Calculated properties

PBE0-D3(BJ) run on the gas-phase reaction In(dmae)3 → In(dmae)2 + dmae, dmae: 2-dimethylaminoethoxo (remark: not checked against measurements) finished: bond-breaking enthalpy at 298 K = 312.8 kJ mol⁻¹, ΔS_rxn at 298 K and 1 bar = 225 J/(mol K)
CCSD(T)//PBE0-D3(BJ) run on gas-phase reaction Zr(SiH3)(NMe2)3 → Zr(NMe2)3 + SiH3 (remark: not checked against measurements) finished: bond-breaking enthalpy at 298 K = 281.7 kJ mol⁻¹
CCSD(T)//PBE0-D3(BJ) run on gas-phase reaction GaH2(OtBu) → GaH(OtBu) + H (remark: not checked against measurements) finished: bond-breaking enthalpy at 298 K = 335.3 kJ mol⁻¹
CCSD(T)//PBE0-D3(BJ) run on gas-phase reaction ScCp2(SH) → ScCp2 + SH (remark: not checked against measurements) finished: bond-breaking enthalpy at 298 K = 386.5 kJ mol⁻¹
PBE0-D3(BJ) run on gas-phase reaction MgCp(NH2) → MgCp + NH2 (remark: not checked against measurements) finished: bond-breaking enthalpy at 298 K = 330.5 kJ mol⁻¹, ΔS_rxn at 298 K and 1 bar = 118 J/(mol K)
r²SCAN-D4//PBE0-D3(BJ) run on the gas-phase reaction GaCl3(OH2) → GaCl3 + H2O (remark: this method missed its lab check) finished: bond-breaking enthalpy at 298 K = 81.5 kJ mol⁻¹
CCSD(T)//PBE0-D3(BJ) run on gas-phase reaction Ga(iPr)3 → Ga(iPr)2 + iPr (remark: not checked against measurements) finished: bond-breaking enthalpy at 298 K = 279.1 kJ mol⁻¹
CCSD(T)//PBE0-D3(BJ) run on the gas-phase reaction TaF5 → TaF4 + F finished: bond-breaking enthalpy at 298 K = 584.2 kJ mol⁻¹
CCSD(T)//PBE0-D3(BJ) run on gas-phase reaction B(SiCl3)Cl2 → BCl2 + SiCl3 (remark: not checked against measurements) finished: bond-breaking enthalpy at 298 K = 363.6 kJ mol⁻¹
ωB97M-V//PBE0-D3(BJ) run on gas-phase reaction Se(NEt2)2 → Se(NEt2) + NEt2 (remark: not checked against measurements) finished: bond-breaking enthalpy at 298 K = 169.8 kJ mol⁻¹, ΔG_r at 298 K and 1 bar = 108 kJ mol⁻¹, ΔG_r at 500 K and 1 bar = 66 kJ mol⁻¹, ΔG_r at 700 K and 1 bar = 25 kJ mol⁻¹
ωB97M(2)//PBE0-D3(BJ) run on gas-phase reaction Ru(CO)4(N2) → Ru(CO)4 + N2 (remark: this method missed its lab check) finished: bond-breaking enthalpy at 298 K = 37.6 kJ mol⁻¹
PBE0-D3(BJ) run on gas-phase reaction In(vinyl)Cl2 → InCl2 + vinyl (remark: not checked against measurements) finished: bond-breaking enthalpy at 298 K = 278.8 kJ mol⁻¹, ΔS_rxn at 298 K and 1 bar = 170 J/(mol K)